DFT results

According to RPBE ΔSCF on r2SCAN+rVV10 geometries, an N atom (bonded to H, N and C) of intact adsorbed benzotriazole on bare CoSi2(111), ending in a Si-Co-Si trilayer (coverage 0.91 per nm²) (remark: not checked against measurements) has a core-level N 1s binding-energy shift (relative to N bonded to H, C and N in gaseous benzotriazole, after adding the adsorbate-free surface's work function) of -0.58 eV.
According to HSE06 ΔSCF, an N atom (bonded to 1 N at 1.52 Å and 3 Ga at 2.02 to 2.10 Å; 1.6 Å from the defect's centre; 6.4 Å into the GaN from the interface at the N face (000-1) of GaN) at a Ga vacancy (charge +3; 6.1 Å into the GaN from the interface at the Ga face (0001) of GaN) in a stack of Al2O3 on GaN(0001) (remark: atoms' shifts narrowly missed their lab check; one small model of the interface; the glass has partly ordered; atoms move off their sites) has a shift in the nitrogen 1s core-electron binding energy from its mean inside the pristine GaN of 2.14 eV.